Calculated properties

| Compound | Symmetry | Case | Theory | Remark | Result |
|---|---|---|---|---|---|
| am-InGaZnO$_4$ | - | O atom (bonded to 1 In, 1 Ga and 1 Zn; 3.04 Å from the defect) at interstitial H (charge -1; as H on metal; nearest metals Ga at 1.7 Å, Zn at 1.7 Å, Zn at 2.7 Å, Ga at 3.3 Å and Ga at 3.3 Å) | r2SCAN | not checked against measurements; a learned potential made the glass; usually not the lowest form at this charge; includes a lasting rearrangement of the glass; without the cell's charged background, about 0.2 eV higher per unit of positive charge; with the core hole its sign may differ | O 1s binding energy shift without final-state effects, relative to the O average in the defect-free film -0.57 eV; change in the atom's initial-state O 1s binding energy on introducing the defect -0.08 eV |
| interstitial Rh in amorphous SrTiO$_3$ | - | in charge state +1, mean value across supercells | HSE06 on r2SCAN geometries | not checked against measurements; a learned potential made the glass | E$_m$ for migration 10 Å away from the lowest-energy site 2.56 eV |
| zinc-blende ZnS | F-43m | Ti on Zn's site, net spin 1 μB at charge +1 and 2 μB at charge 0 | HSE06 + one-dimensional multiphonon theory | other routes probably dominate; such values missed their lab check badly, and real capture can be far faster | electron capture cross section by direct multiphonon emission at 300 K for the defect in charge state +1 1.9e-24 cm²; electron capture cross section by direct multiphonon emission at 450 K for the defect in charge state +1 8.2e-23 cm²; C$_n$ (300 K, direct multiphonon capture, defect charge q = +1 before capture) 4.9e-17 cm³/s |
| 8-cation-layer CeO$_2$(110) slab (fluorite, Fm-3m) in vacuum | - | under +2% biaxial strain, clean surfaces | one-shot HSE06 on r2SCAN+rVV10 orbitals and geometries | not checked against measurements; one-shot gaps come out too wide in this compound; the k-mesh can miss a band edge | electron affinity averaged over both surfaces 1.68 eV; calculated E$_g$ (counting any surface states) 4.06 eV |
| alpha-quartz silicon dioxide | P3$_2$21 | Li$_{\mathrm{i}}$-C$_{\mathrm{Si}}$ complex, charge state 0, total spin 1/2, approximate point group C1 | DD-PBE0 on HSE06 geometries | - | net spin magnetization summed over all C sites 0.69 electrons; net spin magnetization summed over all Li sites 0.01 electrons; net spin magnetization summed over all O sites 0.28 electrons; net spin magnetization summed over all Si sites 0.02 electrons |
| uncovered (0001) face of ruthenium | - | band of the antisymmetric N-C stretch of CH3 bonded to N (mixed with the rock of CH3 bonded to N; the 2nd highest in wavenumber of 3 such; one mode per cell) at the reacting site after the step Ti(NMe2)4 → Ti(NMe2)3* + NMe2*, in-plane cell area of 1.0 nm² | r2SCAN+rVV10 | the product may have lower forms | average length of the stretching bonds 1.464 Å; interatomic force constant along the bond axis, from the Cartesian Hessian 17.9 eV/Å²; band composition (share of the assigned motion) 54 % |
| NH2 adsorbed on hydroxylated monoclinic ZrO2(001), with 7.5 bridging OH per nm² | - | coverage 0.93 per nm², intact | r2SCAN+rVV10 | - | shortest N_ads–Zr_surf bond distance 2.31 Å; min. d(H···O), H-bond with the adsorbed molecule's N-H as the donor 2.28 Å; largest N-H bond length change upon adsorption -0.008 Å |
| Na$_2$Si$_2$O$_5$ in non-crystalline form | - | reaction Si-O + HF → Si-F + H-O of one molecule with one Si-O bond, at one 1.58 Å bond picked for a low product, with the attacked Si bonded to 4 O, and the leaving O to 1 Si and 3 Na at angles of 98°, 104° and 114° to the bond | r2SCAN+rVV10 | a learned potential made the glass; other bonds change too; the molecule splits at another bond first; the attacked bond doesn't fully break | ZPVE contribution to the reaction energy ΔE$_r$ (w.r.t. the gas-phase reactant and guest-free glass) 0.10 eV |
| beta-gallium(III) oxide | C2/m | V$_{\mathrm{O}}$-Li$_{\mathrm{Ga}}$ complex, Ga site: 4-fold O coordination, mean distance 1.84 Å, O site: 3-fold Ga coordination, mean distance 1.91 Å, net moment 2 μB (q = +2) and 1 μB (q = +1) | r2SCAN | one charge would lose its carrier to a band; the host also self-traps holes; such energies were too low in their lab check | vertical photoionisation energy for hole release from charge state +2 0.74 eV |
| aqueous-phase rupture of the Hf–N linkage in HfF$_3$-NHHf(OH)$_3$, a molecular model of surface-oxidised hafnium nitride, by HF together with H$_3$O⁺ | - | 3 additional explicit water molecules, 1 M preassociated etchant, incoming ligand binds to the metal first | ωB97M-V/SMD//B3LYP-D4 | this method missed its lab check; the change with temperature is unreliable; the metal has fewer neighbors than in many solids, so may react far more easily than its film; the metal may hold too few waters; ωB97M-V's barriers on metals are below measured ones; forms with a further bridge, which can be much lower, were left out | overall free-energy barrier ΔG‡ (80 °C, largest climb from the reactants or any earlier minimum) 47.8 kJ/mol; base-10 logarithm of the per-bond Eyring rate in s⁻¹ at 80 °C and a pre-associated etchant concentration of 1 mol L⁻¹ 5.8 |
| monoclinic hafnia | - | Li$_{\mathrm{i}}$-C$_{\mathrm{O}}$ complex, charge 0, spin 1/2, on the O site with 4 Hf at a mean 2.20 Å, about C1 symmetry, nucleus: O with 4 Hf at 2.15 to 2.22 Å, 2.71 Å from the atom with the most spin | HSE06 | - | isotropic hyperfine interaction with the oxygen-17 nucleus -6.47 MHz; A$_{dip}$(¹⁷O) (A∥ = A$_{iso}$ + 2A_dip) -3.62 MHz; electric quadrupole interaction constant eQV_zz/h of O-17 -0.69 MHz; asymmetry parameter of the electric-field-gradient (EFG) tensor 0.65; atomic spin population (Voronoi partitioning) 0.021 electrons; l = 0 projected spin population in the atom's PAW sphere 0.001 electrons |
| an extra F atom in amorphous Ir45Ta55 | - | mean over cells, most stable site half filled in equilibrium with ideal F2 gas | PBEsol on rescaled r2SCAN geometries | not checked against measurements; a site's energy may be too low, if the glass itself settled; a most stable site has a host atom moved to another place, and a lower one may have been missed; the search's rougher settings may have chosen the wrong site or path; a learned potential made the glass | log10 of the gas pressure in bar at 25 °C -80.5; log10 of the gas pressure in bar at 100 °C -62.5; log10 of the gas pressure in bar at 400 °C -30.8 |
| tetragonal (P42/nmc) phase of Hf$_{0.5}$Zr$_{0.5}$O$_2$ doped with Ga on 12.5% of cation sites, with 3.12% of the O sites vacant for charge compensation | - | on a (111) polar-phase template at -2% epitaxial strain, in its own energetically favored orientation, one Hf$_{14}$Zr$_{14}$Ga$_4$O$_{62}$ quasirandom configuration | PBEsol | the same calculation in r2SCAN+rVV10 missed its lab check; the monoclinic phase is strongly distorted; the tetragonal cell is distorted, and is tetragonal only on average | E$_{rel}$ (reference: monoclinic film) -27.5 meV per formula unit |
| beta-Si$_3$N$_4$ (10$\bar{1}$0) (clean surface) | - | surface Si atom (bonded to 3 N; 0.1 Å below the adsorbate-free surface's top heavy atom; one of 2 alike) beside intact adsorbed CO, areal coverage of 0.76 per square nanometer | PBEsol ΔSCF on r2SCAN+rVV10 geometries | its lab check passed, but had no case like this; a bond of the surface opens; less sure, as electrons probably drifted into a level that the hole pulls down | Si 2p3/2 BE (vs. E$_{vac}$ of the adsorbate-free surface, one-point calibration to experiment) 107.61 eV; Si 2p3/2 core-level shift with respect to the substrate line 0.34 eV |
| ordered Ga$_{0.875}$Al$_{0.125}$As | F$\bar{4}$3m | Li$_{\mathrm{Ga}}$, ordered alloy, 24g, As×4 at 2.46 Å on average | r2SCAN | - | Q$_{Bader}$(Li), q = -2 0.84 e |
| amorphous gallium zinc oxide with an atomic Ga:Zn ratio of 1:2 | - | O atom (bonded to 1 Ga and 2 Zn; 2.92 Å from the defect) at an O vacancy holding one H (charge +1; as H on metal; the missing O was bonded to 1 Ga and 2 Zn; nearest metals Ga at 1.8 Å, Zn at 1.9 Å, Zn at 2.6 Å, Zn at 3.4 Å and Ga at 3.4 Å) | r2SCAN | such values missed their lab check; a learned potential made the glass | ¹⁷O quadrupolar coupling constant C_Q 5.31 MHz; EFG tensor asymmetry 0.42 |
| amorphous Ga-Zn oxide (Ga:Zn = 1:1) | - | O atom (bonded to 1 Ga and 2 Zn at 1.81 to 1.93 Å), defect-free, quenched sample 4 | r2SCAN with semicore states | such values missed their lab check; a learned potential made the glass | ¹⁷O quadrupolar coupling constant C_Q 5.00 MHz |
| reaction Hf(MeCp)2(CH3)* → Hf(MeCp)(CH3)* + (MeCp)* on Hf/N-terminated HfN(100) | - | - | optB88-vdW//rev-vdW-DF2 | the same calculation in rev-vdW-DF2 missed its lab check; DFT didn't follow the whole path | activation energy from the adsorbed reactant 0.84 eV |
| clean (2×2) adatom-reconstructed Si(111) surface, with rest atoms, after uptake of 3.9 I atoms/nm² | - | surface area of 1.53 nm² per cell | r2SCAN+rVV10 | a rebuilt layer, which a real surface needn't reach; this method missed its lab check on level shifts | E$_{HOMO}$ of the slab's top half (vs. vacuum level) -5.43 eV; CBM of the slab's upper half vs. vacuum -4.24 eV |
| a shorted capacitor of polar (Pca21) HfO2 (111) between Ru(0001) electrodes | - | 6 cation planes thick, hcp Ru strained to fit the film, abrupt single-domain model, polarization counted from cubic fluorite, with 1/2 O removed and 1/2 N added for each outermost cation at its top interface | TASK on r2SCAN+rVV10 geometries | not checked against measurements | difference in electron barrier height averaged over both contacts (upward minus downward polarisation) -0.22 eV |
| amorphous gallium zinc oxide with an atomic Ga:Zn ratio of 2:1 | - | O atom (neighbours Ga at 1.88 Å (which has 4 O), Ga at 1.91 Å (4 O), Ga at 1.91 Å (4 O); 2.65 Å from the defect) at interstitial H (charge -1; as H on metal; nearest metals Zn at 1.7 Å, Zn at 1.7 Å, Ga at 2.5 Å, Ga at 3.1 Å and Ga at 3.3 Å) | LAK ΔSCF on r2SCAN geometries | not checked against measurements; a learned potential made the glass; usually not the lowest form at this charge; includes a lasting rearrangement of the glass; without the cell's charged background, about 0.2 eV higher per unit of positive charge | O 1s core-level shift (CLS) from the mean O binding energy in the pristine film 0.58 eV |
| CdTe (F-43m) with Cl on 6.25% of the Te sites (9.0×10²⁰ cm⁻³) | - | periodic array of neutral dopants, at the undoped r2SCAN+rVV10 lattice | r2SCAN | not checked against measurements | shift of the Fermi level relative to the conduction band edge due to spin-orbit coupling (rigid-band undoped host, same electron count) -0.003 eV |
| gas-phase dissociation PtCl2(tmeda) → PtCl2 + tmeda | - | tmeda: tetramethylethylenediamine | B2GP-PLYP-D3(BJ)//ωB97X-D3(BJ) | not checked against measurements | D_0 3.70 eV |
| Mo$_3$Al | Pm$\bar{3}$n | P hopping between interstitial positions | RPBE on rescaled r2SCAN geometries | not checked against measurements | classical energy barrier to three-dimensional migration (no ZPE) 0.22 eV; ZPE-corrected 3D migration barrier (ZPE from r2SCAN) 0.20 eV |
| gas-phase dissociative ionization e⁻ + SiCl3(StBu) → SiCl3⁺ + StBu + 2 e⁻ | - | - | CCSD(T)//ωB97X-D3(BJ) | not checked against measurements | thermodynamic threshold (T = 0 K) 11.61 eV |
| Zn substituting for Al at the Σ3 (112)[1$\bar{1}$0] symmetric tilt grain boundary in IrAl with the CsCl structure | - | replacing Al at the most open boundary site, coverage of one solute atom per 0.88 nm² | r2SCAN | not checked against measurements | segregation energy relative to a substitutional site in bulk IrAl (negative = favorable segregation) 0.16 eV |
| BP:S (F-43m, [S] = 1.3×10²¹ cm⁻³, 3.12% of the P sublattice) | - | periodically doped with neutral impurities, r2SCAN cell parameters from before doping, excluding SOC | LAK on r2SCAN geometries | not checked against measurements | impurity potential seen by electrons 0.04 eV from E$_C$ at a crystal momentum transfer of 0.69 Å⁻¹ (rms matrix element × V$_{cell}$) 9 eV Å³ |
| amorphous In-Ga-Zn oxide (In:Ga:Zn = 4:1:1) | - | O atom (bonded to 3 In; 3.92 Å from the defect) at interstitial H (charge +1; as a hydroxyl; nearest metals Ga at 2.6 Å, In at 2.6 Å, In at 2.8 Å, In at 3.0 Å and In at 3.3 Å) | r2SCAN | not checked against measurements; a learned potential made the glass; the structure isn't a minimum in HSE06; includes a lasting rearrangement of the glass; without the cell's charged background, about 0.2 eV higher per unit of positive charge; with the core hole its sign may differ | O 1s binding energy shift without final-state effects, relative to the O average in the defect-free film 0.34 eV; change in the atom's initial-state O 1s binding energy on introducing the defect 0.37 eV |
| ordered Hf$_{0.5}$Zr$_{0.5}$O$_2$ | P$\bar{1}$ | Re$_{\mathrm{Zr}}$, alloy with ordered site occupancies | r2SCAN with HSE06 band edges | such peaks were too low in GaN | emission peak energy for radiative hole capture in charge state 0 1.68 eV |
| otherwise H-covered 2×1 surface of 3C-SiC(001) | - | reaction Cl* + H* → HCl(g) (recombinative desorption) at the two atoms of one dimer (Si-Cl and Si-H), A = 1.52 nm² per surface cell | rev-vdW-DF2//r2SCAN+rVV10 | not checked against measurements | ΔE to the non-interacting products (reaction energy) 3.63 eV |
| capture of a free electron by vapor-phase ZnCl(OAc) with dissociation to ZnCl⁻ + OAc | - | - | CCSD(T)//ωB97X-D3(BJ) | not checked against measurements | thermodynamic threshold (T = 0 K) 2.50 eV |
| ZnF$_2$ (110) with one ZnF$_2$ unit added | - | ligand transfer F* + SiCl2(CH3)2 → Cl* + SiFCl(CH3)2, which hands Cl to the added Zn atom (originally bonded to 5 F), surface area of 1.65 nm² per cell | ωB97M-V//r2SCAN+rVV10 | not checked against measurements; the product has a lower form | reaction energy from the separated reactants to the separated products -0.54 eV; desorption energy of the product molecule 1.26 eV |